We ran DD-r²SCAN on the Mo_Ga defect in wurtzite gallium nitride in #186 (spin-polarized, total moment 1 μB at charge state +2 and 2 μB at charge state +1) (remark: from an extrapolated curve; such barriers missed their lab check, and real ones can be far lower) and found that its Eb,p (classical, CC diagram, q = +1 before capture) is 0.22 eV.
We ran HSE06 hybrid DFT on the Os_Si defect in α-quartz silica in #154 (spin-polarized, total moment 1 μB at charge state +1 and 0 μB at charge state 0) (remark: the spin is unsure; from an extrapolated curve; such barriers missed their lab check, and real ones can be far lower) and found that its Eb,p (classical, CC diagram, q = 0 before capture) is 1.13 eV.
When Bi on Hf's site in monoclinic HfO2 in P21/c (net spin 0 μB at charge +1 and 1 μB at charge 0) is calculated with DD-r²SCAN (remark: one charge is never the lowest (negative U); the host also self-traps holes; such barriers missed their lab check, and real ones can be far lower), the Eb,p (classical, CC diagram, q = 0 before capture) is 0.62 eV and the activation barrier for capture of a hole at charge 0, Marcus model is 0.43 eV.
When the S_O defect in monoclinic IGZO in #10 (ordered cation arrangement, at the O site with 1 Ga and 3 In nearest neighbours, mean distance 2.15 Å, net magnetization 0 μB in charge state +6 and 1 μB in charge state +5, metastable structure in charge state +6) is calculated with r2SCAN meta-GGA (remark: it has rearranged away from the named sites; the same atoms are lower as another defect; one charge is never the lowest (negative U); an unsure charge correction; the carrier changes its orbital on the way; from an extrapolated curve; such barriers missed their lab check, and real ones can be far lower), the classical electron capture barrier at charge +6 from the configuration coordinate diagram is 0.00 eV, the Marcus barrier for electron capture in charge state +6 is 0.00 eV, the Eb,p (classical, CC diagram, q = +5 before capture) is 0.48 eV and the activation barrier for capture of a hole at charge +5, Marcus model is 0.34 eV.
We ran DD-r²SCAN on the W_Hf defect in monoclinic HZO in #7 (spin-polarized, total moment 0 μB at charge state +2 and 1 μB at charge state +1) (remark: from an extrapolated curve; such barriers missed their lab check, and real ones can be far lower) and found that its classical electron capture barrier at charge +2 from the configuration coordinate diagram is 1.21 eV.
When the Ta_Si defect in beta-silicon nitride in #176 (spin-polarized, total moment 1 μB at charge state -2 and 0 μB at charge state -3) is calculated with HISS (remark: one vibration describes it poorly; the carrier changes its orbital on the way; such barriers missed their lab check, and real ones can be far lower), the classical electron capture barrier at charge -2 from the configuration coordinate diagram is 0.76 eV and the Marcus barrier for electron capture in charge state -2 is 0.19 eV.
We ran HSE06 hybrid DFT on the Ru_Zr defect in monoclinic zirconia (spin state with total moment 1 μB for defect charge -3 and 0 μB for defect charge -4, metastable form of the defect at charge -3) (remark: one charge is never the lowest (negative U); a lower electronic state was found; the carrier changes its orbital on the way; one vibration describes it poorly; such barriers missed their lab check, and real ones can be far lower) and found that its classical electron capture barrier at charge -3 from the configuration coordinate diagram is 0.37 eV and its Marcus barrier for electron capture in charge state -3 is 0.16 eV.
We ran r2SCAN meta-GGA on the C_i defect in alpha-alumina in #167 (spin state with total moment 0 μB for defect charge +4 and 1 μB for defect charge +3, metastable form of the defect at charge +3) (remark: the same atoms are lower as another defect; an unsure charge correction; one vibration describes it poorly; from an extrapolated curve; such barriers missed their lab check, and real ones can be far lower) and found that its classical electron capture barrier at charge +4 from the configuration coordinate diagram is 0.00 eV.
We ran HSE06 hybrid DFT on the O_C defect in 4H-silicon carbide in #186 (C_h site, net magnetic moment 0 μB when the charge is +2 and 1 μB when it is +1) (remark: such barriers missed their lab check, and real ones can be far lower) and found that its Eb,p (classical, CC diagram, q = +1 before capture) is 2.11 eV and its activation barrier for capture of a hole at charge +1, Marcus model is 1.15 eV.
We ran DD-r²SCAN on As on O's site in beta-Ga2O3 in C2/m (on the O site with 3 Ga neighbours at a mean 1.91 Å, net spin 0 μB at charge +3 and 1 μB at charge +2, in a metastable form at charge +3) (remark: it has rearranged away from the named sites; a lower electronic state was found; one charge is never the lowest (negative U); the carrier changes its orbital on the way; the host also self-traps holes; such barriers missed their lab check, and real ones can be far lower) and found that its Eb,p (classical, CC diagram, q = +2 before capture) is 0.52 eV and its activation barrier for capture of a hole at charge +2, Marcus model is 0.14 eV.
We ran HISS on Sn on Si's site next to interstitial H in diamond cubic Si in Fd-3m (net spin 1 μB at charge 0 and 0 μB at charge -1) (remark: one charge is never the lowest (negative U); from an extrapolated curve; such barriers missed their lab check, and real ones can be far lower) and found that its classical electron capture barrier at charge 0 from the configuration coordinate diagram is 0.45 eV.
We ran r2SCAN meta-GGA on the Zn_i defect in zinc-blende SiGe in #216 (ordered compound, not a random alloy, M_tot(q = +1) = 1 μB, M_tot(q = 0) = 0 μB) (remark: such barriers missed their lab check, and real ones can be far lower) and found that its Eb,p (classical, CC diagram, q = 0 before capture) is 0.56 eV and its activation barrier for capture of a hole at charge 0, Marcus model is 0.80 eV.
When the O_i defect in cubic indium oxide (spin-polarized, total moment 1 μB at charge state +1 and 0 μB at charge state 0) is calculated with HSE06 hybrid DFT (remark: such barriers missed their lab check, and real ones can be far lower), the classical electron capture barrier at charge +1 from the configuration coordinate diagram is 0.00 eV.
When Ni on C's site in C in Fd-3m (net spin 1 μB at charge +1 and 2 μB at charge 0) is calculated with HSE06 hybrid DFT (remark: the spin is unsure; the carrier changes its orbital on the way; from an extrapolated curve; such barriers missed their lab check, and real ones can be far lower), the Eb,p (classical, CC diagram, q = 0 before capture) is 1.87 eV.